Simulation summary

formula  symmetry  functional  result  measured
γ-Ge3N4  Fd-3m  r2SCAN with independent particles and HSE06's gap  independent-particle electronic dielectric constant 5.78; Abbe number Vd 30.7; spread in the absorption edge across light polarizations 0.00 eV; α(589 nm) 0.00 per μm  -
Si2O(PO4)2  I4/m  HSE06  theoretical Eg 7.49 eV  -
BaMgSi  Pnma  r2SCAN+rVV10  electron effective mass for density of states calculations 0.91 m_e; minimum directional electron effective mass 0.43 m_e; largest principal value of the conduction-band effective mass tensor 0.80 m_e; splitting between the lowest and next conduction bands at the conduction band minimum 0.38 eV; valence-band DOS effective mass 1.78 m_e; minimum eigenvalue of the hole effective-mass tensor 0.32 m_e  -
ScRh3  Pm-3m  r2SCAN  theoretical density 9.93 g/cm3; energy above the lowest-energy combination of other phases -45 meV atom⁻¹; cohesive energy per atom 5.73 eV/atom; density of states at the Fermi level 0.87 per eV per atom  -
Ba2PtAuSb2  P-6m2  anisotropic Eliashberg theory in PBEsol  superconducting transition temperature from anisotropic Eliashberg theory 0.4 K  -
Ca2B6O11  P2_1/c  r2SCAN  ΔHf -2.86 eV/atom  Ca2B6O11 (phase not stated): formation enthalpy = -1290 kcal/mol (single crystal, 298 K)
InZr2NS2  R-3m  r2SCAN+rVV10  planar-surface αs 42 %; plasmonic FOM (−Re ε/Im ε) at 633 nm 0.00; R(633 nm) 61 %; daylight transmittance at a film thickness of 10 nm 42 %; ΔR between polarizations at 633 nm 26 points  -
InHfF7  Cmcm  r2SCAN  ΔHf -3.50 eV/atom  -